Simulation summary

crystal  space group  functional  remark  magnetization M [μB/atom]
Nb3Mo3SnSi  R3  r²SCAN  -  0.00
NaNi(SO4)F  No. 15  r2SCAN+U  -  0.00
Zr6ZnTe2  No. 189  r²SCAN  -  0.00
Nd5TeSe4  C2/m  r2SCAN+rVV10  4f moments left out  0.00